DFT results

When interstitial H near a-SiO₂ on a-InGaZnO₄, model 2 (0.1 Å into the amorphous InGaZnO4 from interface 1, bonded to 1 O at charge +1, bonded to 1 In + 1 Zn at charge -1) is calculated with r2SCAN (remark: one site in one model; one charge is only metastable; the glass itself may hold the carrier; the same calculation in HSE06 missed its lab check), the (+1/-1) charge transition level above the VBM of amorphous InGaZnO₄ is 2.32 eV. When S-decorated O vacancy near the interface of amorphous Al₂O₃ on amorphous InGaZnO₄ (0.2 Å into the amorphous InGaZnO4 from interface 1) is calculated with TASK (remark: one site in one model; a metastable level in HSE06; the glass itself may hold the carrier; includes a wider rearrangement of the stack; the same calculation in HSE06 missed its lab check), the (+4/+3) charge transition level above the VBM of amorphous InGaZnO₄ is 2.07 eV. When an O vacancy with added H near the interface of amorphous HfO2 on amorphous InGaZnO4 (1.1 Å into the amorphous HfO2 from interface 1) is calculated with TASK (remark: one site in one model; one charge is only metastable; the passivant doesn't stay bonded at the defect; a nearby site is lower; a lower state of another sort isn't counted; includes a wider rearrangement of the stack; the same calculation in HSE06 missed its lab check), the (+3/+1) charge transition level above the VBM of amorphous InGaZnO₄ is 2.99 eV.